First-principles data

r²SCAN+rVV10 with HSE06 band edges gives a RbI(100)/MgIn₂S₄(100) stack a VBM of RbI relative to MgIn₂S₄ of 0.748 eV and a CBM of RbI relative to MgIn₂S₄ of 2.63 eV. r²SCAN+rVV10 with HSE06 band edges gives a monoclinic Al₂O₃(100)/CuBS₂(110) stack a VBM of Al₂O₃ relative to CuBS₂ of -1.64 eV and a CBM of Al₂O₃ relative to CuBS₂ of 2.26 eV.